Q: What does PBEsol give for a neutral Ge-on-Si antisite (site 1 of 2) in Ge2Si (P3m1) (24-atom cell, Ge-rich) (remark: doubtful: it includes the strain energy of another functional's geometry)?
A: The formation energy E_f is 0.01 eV.